First-principles data

- KCaCl3 (space group Pm-3m), holes: HSE06+SOC thermoelectric power (TEP) at 300 K with doping of 1e+18 per cubic centimetre 730 uV/K, thermoelectric power (TEP) at 300 K with doping of 1e+19 per cubic centimetre 532 uV/K, thermoelectric power (TEP) at 300 K with doping of 1e+20 per cubic centimetre 334 uV/K, thermoelectric power (TEP) at 300 K with doping of 1e+21 per cubic centimetre 144 uV/K
- Ba2BiPZn (space group No. 11), CB electrons: r2SCAN+SOC (remark: The undoped crystal's own electrons and holes change the coefficient by 10 μV/K or more up to 10¹⁹ per cm³ at 600 K and up to 10²⁰ at 900 K, and the second set's often at heavier doping and lower temperature too. Those values, of which some even have their sign reversed, hang on the gap, and on giving electrons and holes the same relaxation time. r2SCAN usually makes a gap too narrow. HSE06 gives these bands a gap of 0.64 eV) peak relaxation-time-normalized power factor at 300 K 17 ×10¹⁰ W/(m K² s), peak relaxation-time-normalized power factor at 600 K 37 ×10¹⁰ W/(m K² s), peak relaxation-time-normalized power factor at 900 K 51 ×10¹⁰ W/(m K² s)
- CoGa2O6Ti (space group No. 146): r2SCAN+U one-dimensional rms displacement of Co atoms at 0 K 0.040 angstrom, one-dimensional rms displacement of Ga atoms at 0 K 0.037 angstrom, one-dimensional rms displacement of Ti atoms at 0 K 0.038 angstrom, one-dimensional rms displacement of O atoms at 0 K 0.052 angstrom
- zirconium triselenide (space group No. 11), CB electrons: r2SCAN+SOC (remark: The undoped crystal's own electrons and holes change the coefficient by 10 μV/K or more up to 10¹⁸ per cm³ at 600 K and up to 10¹⁹ at 900 K, and the second set's often at heavier doping and lower temperature too. Those values hang on the gap, and on giving electrons and holes the same relaxation time. r2SCAN usually makes a gap too narrow. HSE06 gives these bands a gap of 0.93 eV) max. power factor/τ (Seebeck magnitude ≥ 100 μV/K, T = 600 K) 59 ×10¹⁰ W/(m K² s)
- Al3GaO6 (space group No. 2), Al 2p3/2 XPS peak: HSE06 core-level-to-VBM binding energy difference 71.23 eV
- Ca3MoN3 (space group No. 63): r2SCAN phonon free energy F_ph(50 K) 55 meV/atom, phonon free energy F_ph(100 K) 54 meV/atom, phonon free energy F_ph(200 K) 43 meV/atom, phonon free energy F_ph(298 K) 25 meV/atom, phonon free energy F_ph(600 K) -71 meV/atom, phonon free energy F_ph(1000 K) -255 meV/atom
- Ca5Ta4O15 (space group P-3m1), electrons: r2SCAN+SOC thermoelectric power (TEP) at 600 K with doping of 1e+18 per cubic centimetre -663 uV/K, thermoelectric power (TEP) at 600 K with doping of 1e+19 per cubic centimetre -466 uV/K, thermoelectric power (TEP) at 600 K with doping of 1e+20 per cubic centimetre -278 uV/K, thermoelectric power (TEP) at 600 K with doping of 1e+21 per cubic centimetre -124 uV/K
- spinel disodium tungstate: r2SCAN highest polar LO phonon frequency 905 cm⁻¹
- Cs2O6PtTe (space group No. 164): r2SCAN upper limit of the phonon spectrum 707 cm⁻¹, highest LO phonon frequency at Γ 707 cm⁻¹, DOS-weighted average phonon frequency ω_av 323 cm⁻¹, Debye temperature θ_D from the average phonon frequency 620 K, maximum phonon gap 40 cm⁻¹, zero-point energy 60.1 meV/atom
- C2K2Pt (space group No. 164): r2SCAN optical dielectric constant 6.87, phonon contribution to the static permittivity 4.34, refractive index 2.62, optical birefringence 1.950, sub-bandgap reflectance 0.200, α_e 18.7 Å³ per formula unit
- BaAg2TiF8 (space group P2/m), holes: r2SCAN+SOC (remark: The holes are so heavy that they may hop rather than move in bands, which the calculation assumes) thermoelectric power (TEP) at 900 K with doping of 1e+18 per cubic centimetre 798 uV/K, thermoelectric power (TEP) at 900 K with doping of 1e+19 per cubic centimetre 600 uV/K, thermoelectric power (TEP) at 900 K with doping of 1e+20 per cubic centimetre 401 uV/K, thermoelectric power (TEP) at 900 K with doping of 1e+21 per cubic centimetre 196 uV/K
- orthorhombic thallous iodide: r2SCAN+rVV10 one-dimensional rms displacement of Tl atoms at 0 K 0.049 angstrom, one-dimensional rms displacement of I atoms at 0 K 0.050 angstrom
- Cd4SeTe3 (space group No. 160), CB electrons: r2SCAN+SOC (remark: The undoped crystal's own electrons and holes change the coefficient by 10 μV/K or more up to 10¹⁸ per cm³ at 900 K, and the second set's often at heavier doping and lower temperature too. Those values hang on the gap, and on giving electrons and holes the same relaxation time. r2SCAN usually makes a gap too narrow. HSE06 gives these bands a gap of 0.91 eV) peak relaxation-time-normalized power factor at 300 K 1.1 ×10¹⁰ W/(m K² s), peak relaxation-time-normalized power factor at 600 K 3.2 ×10¹⁰ W/(m K² s), peak relaxation-time-normalized power factor at 900 K 5.7 ×10¹⁰ W/(m K² s)
- O6PtSr3 (space group No. 148): r2SCAN net spin moment 0.20 Bohr magnetons per atom
- bandylite (BClCuH4O4): r2SCAN mean onsite force constant of the copper atoms 219 N/m, mean onsite force constant of the hydrogen atoms 265 N/m, mean onsite force constant of the boron atoms 532 N/m, mean onsite force constant of the oxygen atoms 509 N/m, mean onsite force constant of the chlorine atoms 42 N/m
- AgPSe3F6 (space group C2/m): r2SCAN+SOC intrinsic Seebeck coefficient along the direction of highest electrical conductivity at 900 K 687 uV/K, intrinsic Seebeck coefficient along the second most conductive axis at 900 K 259 uV/K, thermoelectric power of the undoped crystal along its least conducting principal axis at 900 K -888 uV/K